Calculated properties

| crystal | symmetry | functional | remark | highest optical phonon frequency at Γ [1/cm] |
|---|---|---|---|---|
| NaLiZnO₂ | P3m1 | r2SCAN | without LO-TO splitting | 550 |